K2TeBr4I2 [No. 12], (010)-plane biaxial strain: -2% | r2SCAN | CBM effective mass 0.55 m_0
NaIn3As2S2 [P-4m2] | PBEsol | CBM effective mass 0.06 m_0
C3H3BrO2 [No. 36] | vdW-DF-C09 (remark: doubtful) | CBM effective mass 5.93 m_0
C10H10Br6IN2P [No. 12] | HSE06+D3(BJ) | CBM effective mass 0.78 m_0
Li2O (lithium oxide) [No. 62], under uniaxial strain of +1.5% in the [001] direction, other dimensions fixed | HSE06 (remark: doubtful: the differences between the cells may be largely numerical noise or rounding) | CBM effective mass 0.76 m_0
Ag2CO3 [No. 11], under uniaxial strain of -1.5% in the [100] direction | LAK | CBM effective mass 0.66 m_0
CdAl2O4 (cadmium aluminum oxide) [No. 11], (001) plane strained biaxially by +2%, remaining dimensions unchanged | r2SCAN | CBM effective mass 0.37 m_0
C26H8Br2F14N2O4 [No. 2], under 1 GPa pressure | rVV10 | CBM effective mass 2.13 m_0
Sn2ZnSSe2 [Cmc21] | r2SCAN (remark: doubtful) | CBM effective mass 0.30 m_0
C10H8N2S [P-1], at 4.5 GPa | TM | CBM effective mass 2.41 m_0
Cs2Sr2STe2 [C2/m] | PBEsol | CBM effective mass 0.29 m_0
LuScC3N6 [No. 8] | vdW-DF-cx | CBM effective mass 0.88 m_0
SnPt3S8 [C2/m] | r2SCAN+rVV10 | CBM effective mass 0.43 m_0
BiCrI6 (bismuth chromium iodide) [No. 5] | MGGAC | CBM effective mass 1.64 m_0
Ga2Se2S [No. 160] | rev-vdW-DF2 (remark: doubtful: the cells may differ in a second way, such as a distortion that only some of them made, so their differences needn't come from the stated change) | CBM effective mass 0.11 m_0
Hg2Pb3SSe4 [R3m] | r2SCAN | CBM effective mass 0.11 m_0
FeNb2S6 (iron niobium sulfide) [No. 8], under uniaxial strain of +0.8% in the [010] direction | vdW-DF-C09 | CBM effective mass 0.52 m_0
CH4P2O [No. 113], under 3 GPa pressure | rVV10 | CBM effective mass 1.00 m_0
In3GaAl2As6 [Cm], +2.4% biaxial strain in the (001) plane, other dimensions held | r2SCAN | CBM effective mass 0.04 m_0
ordered AgZnAl0.5Ga0.5Se3 [No. 1], under uniaxial strain of -3% in the [010] direction | r2SCAN | CBM effective mass 0.13 m_0
BeCu2F4 (beryllium copper fluoride) [No. 121] | r2SCAN | CBM effective mass 0.69 m_0
NaPbTiBiO6 [No. 216] | mBJ | CBM effective mass 0.33 m_0
Ruddlesden-Popper Ba2ZrO4, strained +3% in shear between [001] and [100] | r2SCAN (remark: doubtful) | CBM effective mass 0.56 m_0
H3Se2 [P1], at 1 GPa | r2SCAN | CBM effective mass 0.46 m_0